Simulation summary

* polar Pca2₁ Hf₀.₅Zr₀.₅O₂ containing Ga on 12.5% of cation sites together with compensating O-site vacancies on 3.12% of O sites, cell and ions relaxed to zero stress, single Hf₁₄Zr₁₄Ga₄O₆₂ SQS cell: PBEsol (remark: not checked against measurements) mean optical permittivity 5.15
* polar orthorhombic (Pca21) ZrO2 with Y on 6.25% of the cation sites, compensating vacancies on 1.56% of the O sites and uncompensated vacancies on 3.12% of the O sites, stress-free, one quasi-random Zr30Y2O61 cell: HSE06 on r2SCAN+rVV10 geometries (remark: not checked against measurements) calculated band gap (counting any defect levels) 1.79 eV